Computed values

compound	space group	system	theory	remark	result
InAlN<sub>2</sub>	R3m	(0001)-plane biaxial strain: +1.6%, cell clamped out of plane	PET-OMAD-S (machine-learned potential)	-	energy relative to the unstrained cell 7.339 meV/atom; mean in-plane stress, positive in tension 5.499 GPa
AuCu3-type YIn<sub>3</sub>	Pm-3m	(001)-plane biaxial strain: +1%, cell clamped out of plane	PET-OMat-S (machine-learned potential)	-	energy relative to the unstrained cell 1.681 meV/atom; mean in-plane stress, positive in tension 1.034 GPa
ScInN<sub>2</sub>	R3m	biaxially strained by +1.6% in the (0001) plane	PBE	-	energy relative to the unstrained cell 5.971 meV/atom; mean in-plane stress, positive in tension 3.959 GPa
Ruddlesden-Popper Ba2SnO4	I4/mmm	+0.8% uniaxial strain along [001]	rigid-ion Morse (force field)	-	energy relative to the unstrained cell 0.502 meV/atom; uniaxial stress, positive in tension 1.218 GPa
gallium antimonide	-	biaxially strained by -1.2% in the (001) plane	r2SCAN	-	energy relative to the unstrained cell 2.340 meV/atom; mean in-plane stress, positive in tension -1.108 GPa
rhombohedral lanthanum aluminate	R-3c	biaxially strained by +0.5% in the (0001) plane	PBEsol	-	energy relative to the unstrained cell 0.710 meV/atom; mean in-plane stress, positive in tension 2.190 GPa
2H-tin disulfide	-	biaxially strained by -0.5% in the (0001) plane	PET-OMat-S+D3(BJ) (machine-learned potential)	-	energy relative to the unstrained cell 0.607 meV/atom; mean in-plane stress, positive in tension -0.859 GPa
SrGaGeH	P3m1	+1% biaxial strain in the (0001) plane	WC	-	energy relative to the unstrained cell 1.540 meV/atom; mean in-plane stress, positive in tension 1.523 GPa
MgZnTe<sub>2</sub>	P-4m2	(001)-plane biaxial strain: -4.5%, cell clamped out of plane	PBEsol	-	energy relative to the unstrained cell 41.96 meV/atom; mean in-plane stress, positive in tension -5.108 GPa
α-Sn	Fd-3m	-3% biaxial strain in the (001) plane	GFN1-xTB (tight binding)	-	energy relative to the unstrained cell 11.48 meV/atom; mean in-plane stress, positive in tension -1.742 GPa
MgZnO<sub>2</sub>	P3m1	uniaxially strained by +1.5% along [0001]	PET-OMAD-S (machine-learned potential)	-	energy relative to the unstrained cell 0.929 meV/atom; uniaxial stress, positive in tension 1.854 GPa
GaAlPSb	Pmm2	-3.6% axial strain along [010] at fixed cross-section	PBEsol	-	energy relative to the unstrained cell 13.61 meV/atom; uniaxial stress, positive in tension -5.023 GPa
gallium nitride	-	biaxially strained by -0.75% in the (0001) plane	PBE	-	energy relative to the unstrained cell 1.996 meV/atom; mean in-plane stress, positive in tension -3.121 GPa
zinc-blende ZnSe	F-43m	+2% biaxial strain in the (111) plane, other dimensions held	Stillinger-Weber (force field)	-	energy relative to the unstrained cell 8.502 meV/atom; mean in-plane stress, positive in tension 2.994 GPa
hexagonal close-packed zinc	-	biaxially strained by +4.5% in the (11-20) plane	PBEsol	doubtful	energy relative to the unstrained cell 30.47 meV/atom
Sn<sub>2</sub>GeSi	P-4m2	uniaxially strained by +3% along [001]	RPBE	-	energy relative to the unstrained cell 5.068 meV/atom; uniaxial stress, positive in tension 1.892 GPa
hexagonal lanthanum oxysulfide	-	biaxially strained by +4.5% in the (0001) plane	PBEsol	-	energy relative to the unstrained cell 39.20 meV/atom; mean in-plane stress, positive in tension 6.740 GPa
AlBPSb	P3m1	+0.8% uniaxial strain along [0001]	PBEsol+SOC	-	energy relative to the unstrained cell 0.797 meV/atom; uniaxial stress, positive in tension 1.679 GPa
B2 RuAl	Pm-3m	-2% biaxial strain in the (001) plane	PET-OMAD-S (machine-learned potential)	-	energy relative to the unstrained cell 9.602 meV/atom; mean in-plane stress, positive in tension -6.017 GPa
normal spinel magnesium aluminate	-	uniaxially strained by -2% along [001]	rigid-ion Morse (force field)	-	energy relative to the unstrained cell 1.375 meV/atom; uniaxial stress, positive in tension -2.275 GPa
β-cristobalite silica	I-42d	(001)-plane biaxial strain: +2%, cell clamped out of plane	non-SCC DFTB (tight binding)	-	energy relative to the unstrained cell 1.719 meV/atom; mean in-plane stress, positive in tension 0.963 GPa
indium phosphide	-	uniaxially strained by -3% along [001]	Vashishta (force field)	-	energy relative to the unstrained cell 4.206 meV/atom; uniaxial stress, positive in tension -1.710 GPa
CuAu-ordered InGaP<sub>2</sub>	-	biaxially strained by +1.5% in the (001) plane	rev-vdW-DF2	-	energy relative to the unstrained cell 3.159 meV/atom; mean in-plane stress, positive in tension 1.474 GPa
aluminum antimonide	-	biaxially strained by +1.5% in the (110) plane	PET-MAD-S 1.6 (machine-learned potential)	-	energy relative to the unstrained cell 4.150 meV/atom; mean in-plane stress, positive in tension 1.495 GPa